Calculated properties

crystal, case, method, remark, ¹¹B isotropic HFCC [MHz], ¹¹B anisotropic hyperfine constant b (A∥ = a + 2b) [MHz]
c-boron nitride, "Ti on the B site (Ti_B), charge 0, spin 1/2, about D2d symmetry, nucleus: B with 4 N at 1.53 to 1.58 Å, 2.61 Å from the atom with the most spin, mean of 4 alike", HSE06, in a test radical the isotropic part was over 25% off the all-electron value, -0.58, 1.27